Calculated properties

- rock salt SrO (space group Fm3̄m): PBE0 (remark: of the electrons alone, at long wavelengths) refractive index 1.83, birefringence 0.000; vs experimental value: refractive index = 1.87 (at 589.3 nm, 293 K)
- rock salt CaSe (space group Fm3̄m): HSE06 (remark: of the electrons alone, at long wavelengths) refractive index 2.23, birefringence 0.000; vs experimental value: refractive index = 2.274 (B1, at 589 nm)
- rock salt PbSe (space group Fm3̄m): RPBE (remark: of the electrons alone, at long wavelengths) refractive index 4.24, birefringence 0.000; vs experimental value: refractive index = 4.59 (at 3000 nm, average of several specimens, reflection)
- cubic perovskite CoRbF₃: PBEsol (remark: of the electrons alone, at long wavelengths) refractive index 1.85, birefringence 0.000; vs experimental value: refractive index = 1.511 (at 589 nm)